learned potential, on a structure that it relaxed and DFT didn't gives the (001) surface plane of LaCo2GeSi [I4mm] an adsorption energy of N by a learned potential, which relaxed the structure of -1.36 eV.
PET-MAD, on a structure that it relaxed and DFT didn't predicts that the (110) surface plane of ErNbRu2 [Fm-3m] has an adsorption energy of N by a learned potential, which relaxed the structure of -1.21 eV.
PET-MAD, on a structure that it relaxed and DFT didn't predicts that the (001) surface plane of BaLa3Al4Ge2 [Amm2] has an adsorption energy of N by a learned potential, which relaxed the structure of -1.05 eV.
learned potential, on a structure that it relaxed and DFT didn't predicts that the (001) surface plane of Y2Ir2Al [Immm] has an adsorption energy of N by a learned potential, which relaxed the structure of -0.69 eV.
learned potential, on a structure that it relaxed and DFT didn't predicts that the (20-21) surface plane of MgRh6As4 [P-6m2] has an adsorption energy of N by a learned potential, which relaxed the structure of 0.45 eV, an adsorption energy of O by a learned potential, which relaxed the structure of 0.14 eV and an adsorption energy of N less that of O by a learned potential, which relaxed the structure of 0.32 eV.
PET-MAD, on a structure that it relaxed and DFT didn't predicts that the (010) surface of GdCu [Pnma] has an adsorption energy of N by a learned potential, which relaxed the structure of -2.76 eV.
PET-MAD, on a structure that it relaxed and DFT didn't predicts that the (001) surface plane of LaZrGe [I4/mmm] has an adsorption energy of N by a learned potential, which relaxed the structure of -0.74 eV.
learned potential, on a structure that it relaxed and DFT didn't gives the (001) surface of WOs2 [Cmcm] an adsorption energy of N by a learned potential, which relaxed the structure of -1.38 eV, an adsorption energy of O by a learned potential, which relaxed the structure of -0.98 eV and an adsorption energy of N less that of O by a learned potential, which relaxed the structure of -0.40 eV.